Simulation summary

When wolframite-type InNbO4 is calculated with r2SCAN with the gap of HSE06, with independent particles, the k (film, λ = 633 nm) is 0.00 and the thin-film refractive index (n) at λ = 633 nm is 2.18.

We ran r2SCAN with the gap of HSE06, with independent particles on thortveitite-type In2O7Si2 and found that its k (film, λ = 633 nm) is 0.00 and its thin-film refractive index (n) at λ = 633 nm is 1.75.

When InAlN2 (Pmc21) is calculated with r2SCAN with the gap of HSE06, with independent particles, the k (film, λ = 633 nm) is 0.00 and the thin-film refractive index (n) at λ = 633 nm is 2.35.

We ran r2SCAN with the gap of HSE06, with independent particles on β-NaFeO2-type CdGeN2 and found that its k (film, λ = 633 nm) is 0.00 and its thin-film refractive index (n) at λ = 633 nm is 2.47.

When triclinic Ge4O10Zr (P-1, No. 2) is calculated with r2SCAN with the gap of HSE06, with independent particles, the k (film, λ = 633 nm) is 0.00 and the thin-film refractive index (n) at λ = 633 nm is 2.00.

We ran r2SCAN with the gap of HSE06, with independent particles on K2TiO3 (Cmcm) and found that its k (film, λ = 633 nm) is 0.00 and its thin-film refractive index (n) at λ = 633 nm is 1.81.

We ran r2SCAN with the gap of HSE06, with independent particles on orthorhombic O3Rb2Ti (Cmce, No. 64) and found that its k (film, λ = 633 nm) is 0.00 and its thin-film refractive index (n) at λ = 633 nm is 1.74.

We ran r2SCAN with the gap of HSE06, with independent particles on Nb15MoO40F (C2) and found that its k (film, λ = 633 nm) is 0.00 and its thin-film refractive index (n) at λ = 633 nm is 2.26.

We ran r2SCAN+rVV10 with the gap of HSE06, with independent particles on tetragonal AlGeRe (P4/nmm, No. 129) and found that its k (film, λ = 633 nm) is 0.40 and its thin-film refractive index (n) at λ = 633 nm is 4.41.

When rhombohedral AlGeSe (R-3m, No. 166) is calculated with r2SCAN+rVV10 with the gap of HSE06, with independent particles, the k (film, λ = 633 nm) is 0.06 and the thin-film refractive index (n) at λ = 633 nm is 3.12.

We ran r2SCAN with the gap of HSE06, with independent particles on trigonal Li2O9Ti4 (P-3c1, No. 165) and found that its k (film, λ = 633 nm) is 0.00 and its thin-film refractive index (n) at λ = 633 nm is 2.27.

When monoclinic Cs4Re6S13 (C2/c, No. 15) is calculated with r2SCAN+rVV10 with the gap of HSE06, with independent particles, the k (film, λ = 633 nm) is 0.00 and the thin-film refractive index (n) at λ = 633 nm is 2.90.